First-principles data

monoclinic Mg2B2C (#12) was studied in RPA@r2SCAN (remark: doubtful: it includes the strain energy of another functional's geometry), where its energy of mixing from Mg2C3 and Mg2B3 in the C2/m structure equals -87.61 meV/atom.